Calculated properties

| Compound | System | Functional | Remark | Result |
|---|---|---|---|---|
| CH₃-terminated amorphous SiO₂ (4.1 Si-CH₃ nm⁻²) | C atom (in C2H6Ga; bonded to 3 H and Ga; one of 2 alike) of reacted GaMe3 (split into C2H6Ga (on O) and CH3 (on Si)), coverage 0.69 per nm² | HSE06 ΔSCF on r²SCAN+rVV10 geometries | not checked against measurements; one small patch, and a learned potential made the glass; other products may be lower | core-level C 1s binding-energy shift (relative to C bonded to 3 H and Ga in gaseous GaMe3) -0.16 eV |
| (0001) face of ruthenium with 25% of its hcp hollows filled by oxygen in a 2×2 superstructure | C atom (bonded to 3 H and Si; C-Si 1.90 Å) of intact adsorbed SiMe4, coverage 0.99 per nm² | r²SCAN ΔSCF on r²SCAN+rVV10 geometries | not checked against measurements | core-level C 1s binding-energy shift (relative to C bonded to 3 H and Si in gaseous SiMe4, after adding the adsorbate-free surface's work function) -1.07 eV; initial-state part of the C 1s shift (relative to C bonded to 3 H and Si in gaseous SiMe4, after adding the adsorbate-free surface's work function) 1.49 eV; final-state (screening) part of the C 1s shift (relative to C bonded to 3 H and Si in gaseous SiMe4, after adding the adsorbate-free surface's work function) -2.56 eV |